Calculations on Ba₂SrCdFe₂O₆ [#12] with SevenNet-l3i5 (machine-learned potential) yield a transverse sound velocity v_t of the polycrystalline aggregate of 2.777 km/s and a Debye temperature derived from elastic moduli of 363.1 K.

Calculations on Li₂HOI (001) [#62] (t_film = 6.5 Å) with PBE+D4 yield an ionization potential (IP) of 5.97 eV.

Calculations on the (001) surface of FeB-type LaSi [Pnma] (11.9 Å film) with r²SCAN yield a DOS within ~0.2 eV of E_F of 0.795 states/eV per atom.

With PBE, we obtain for PdCuIn₄ [#97] an a of 6.692 Å, a unit cell dimension c of 5.539 Å, a mass density of 8.423 g/cc, a mean nearest-neighbour distance of 2.834 Å and an average distance between Cu and its 10 nearest neighbours of 2.847 Å.